## Na6MgBr6Cl2 in Fm-3m
r2SCAN+rVV10 results
principal EFG component V_zz at the Na site: -0.21 ×10²¹ V/m²
EFG asymmetry parameter η at the Na site: 0.38
modulus of the sodium nuclear quadrupole coupling e²Qq/h: 0.524 MHz
highest zero-field quadrupole resonance frequency of the Na nuclei: 0.268 MHz
principal EFG component V_zz at the Mg site: 0.00 ×10²¹ V/m²
principal EFG component V_zz at the Br site: 5.44 ×10²¹ V/m²

## Ca6Cu2Sn7 in C2/m
r2SCAN meta-GGA results
elastic tensor component C46: -6.1 GPa

## Ti11Ba4O26 in P1
r2SCAN meta-GGA results
hole effective mass m_h* at 3° from [100]: 3.9 m_0
hole effective mass at 3° from the normal to the ac plane: 25 m_0

## Zr2Te4O11Cl2 in P-1
r2SCAN+rVV10 results
formation energy from the elements: -1.96 eV/atom

## MgTl2Cs2Br6 in C2/m
r2SCAN+rVV10 results
c-axis hole effective mass: 1.0 m_0
hole effective mass along [010]: 1.2 m_0
m_h* normal to the bc plane: 3.4 m_0

## Bi3Te2Cl10 in P-1
r2SCAN+rVV10 results
average volume per atom: 28.9 Å^3/atom

## Ta2YbBa3O9 in P-3m1
r2SCAN meta-GGA results
orbital-resolved DOS at E_F for Ba 5d (eV⁻¹ per Ba atom): 0.009
orbital-resolved DOS at E_F for Yb 5d (eV⁻¹ per Yb atom): 0.014
orbital-resolved DOS at E_F for Yb 4f (eV⁻¹ per Yb atom): 3.31
orbital-resolved DOS at E_F for Ta 5d (eV⁻¹ per Ta atom): 0.055
orbital-resolved DOS at E_F for O 2p (eV⁻¹ per O atom): 0.006

## Sc3Pd12Cu in P4/mmm
r2SCAN meta-GGA results
CIELAB lightness: 80
CIELAB a*: -3
CIELAB b*: -8
CIE 1976 a,b chroma: 9

## WSrF6 in P-1
r2SCAN+U results
first-order pressure coefficient of the electronic gap: 24.7 meV/GPa
computed derivative of the band gap with respect to ln V: -0.52 eV
d ln M/d ln V: -0.01
inverse volume compressibility: 21.0 GPa

## RuCuCa2O6 in P21/c
HSE06 hybrid DFT results
computed minimum direct energy gap: 1.29 eV

## Pd4Ga3 in R-3
r2SCAN meta-GGA results
CIELAB lightness: 79
CIELAB a*: 3
CIELAB b*: 6
CIE 1976 a,b chroma: 7

## WMg2AgO6 in P21/c
r2SCAN shifted to the HSE06 gap results
real part of the refractive index for E ∥ b at 589 nm: 0.74
refractive index at 589 nm in a direction 10° from the a axis: 0.72
index of refraction at 589 nm almost perpendicular to the ab-plane: 2.31

## Al5AuRu4 in P4/mmm
r2SCAN meta-GGA results
modulus of elasticity in shear: 103 GPa
elastic modulus (E): 265 GPa
Poisson's ratio: 0.28
density: 8.90 g cm⁻³
inverse volume compressibility: 201 GPa
universal anisotropic index: 0.10

## LaPt2Zn5 in Immm
r2SCAN meta-GGA results
DOS at E_F with SOC: 0.42 per eV per atom
cohesive energy including spin-orbit coupling: 3.28 eV/atom

## HgNa4Br4 in I4/m
r2SCAN+rVV10 results
computed direct band gap with SOC: 4.41 eV

## Ti2MnAg in P4/mmm
r2SCAN meta-GGA results
optical reflectivity R at 450 nm: 55 %
optical reflectivity R at 550 nm: 54 %
optical reflectivity R at 633 nm: 56 %
optical reflectivity R at 650 nm: 56 %